Simulation summary

| Crystal | Space group | System | Functional | Result |
|---|---|---|---|---|
| HfSnO4 | Cmmm | +1% biaxial strain in the (001) plane | PBEsol | strain-induced change in total energy 2.450 meV/atom; average in-plane stress (tensile positive) 3.359 GPa |
| NiO | P42/mmc | +1% uniaxial strain along [100] | r²SCAN | strain-induced change in total energy 0.810 meV/atom; σ (uniaxial, tension positive) 2.696 GPa |
| Mo2S3Te | P3m1 | -0.75% uniaxial strain along [0001] | PBE+D3(BJ) | strain-induced change in total energy 0.334 meV/atom; σ (uniaxial, tension positive) -0.554 GPa |
| TiRuO3 | R3c | +2% uniaxial strain along [0001], other dimensions held | MACE-MPA-0 (machine-learned potential) | strain-induced change in total energy 4.705 meV/atom; σ (uniaxial, tension positive) 7.008 GPa |
| Sc3InN4 | C2/m | -1% biaxial strain in the (001) plane | SevenNet-0 (machine-learned potential) | strain-induced change in total energy 2.504 meV/atom; average in-plane stress (tensile positive) -3.513 GPa |
| rhombohedral GeTe | - | -1.5% biaxial strain in the (0001) plane | WC | strain-induced change in total energy 3.625 meV/atom; average in-plane stress (tensile positive) -1.423 GPa |
| TiO2 | P3121 | +1.2% biaxial strain in the (0001) plane | PBEsol | strain-induced change in total energy 1.036 meV/atom; average in-plane stress (tensile positive) 0.815 GPa |
| W7Mo | P-4m2 | +3% uniaxial strain along [110], other dimensions held | GFN1-xTB (tight binding) | strain-induced change in total energy 16.95 meV/atom; σ (uniaxial, tension positive) 9.579 GPa |
| CdZn2S3 | P3m1 | +0.8% biaxial strain in the (0001) plane | Stillinger-Weber (force field) | strain-induced change in total energy 1.263 meV/atom; average in-plane stress (tensile positive) 1.198 GPa |
| KAgBr2 | P-3m1 | -1.5% biaxial strain in the (0001) plane | CHGNet 0.3.0 (machine-learned potential) | strain-induced change in total energy 0.952 meV/atom; average in-plane stress (tensile positive) -0.329 GPa |
| GeSi2 | P3m1 | -3% uniaxial strain along [0001], other dimensions held | GFN1-xTB (tight binding) | strain-induced change in total energy 10.09 meV/atom; σ (uniaxial, tension positive) -4.831 GPa |
| Al2GaP2As | P3m1 | -1% uniaxial strain along [11-20] | MACE-MPA-0+D3(BJ) (machine-learned potential) | strain-induced change in total energy 0.755 meV/atom; σ (uniaxial, tension positive) -1.161 GPa |